DFT results

When the gas-phase dissociative electron attachment e⁻ + Ru(CO)2(tBu-dad) → Ru(CO)(tBu-dad)⁻ + CO (tBu-dad: 1,4-di-tert-butyl-1,4-diazabutadiene) is calculated with ωB97M-V//ωB97X-D3(BJ) (remark: not checked against measurements; a ground state's spin is unsure), the thermochemical threshold Eth(0 K) is 0.88 eV.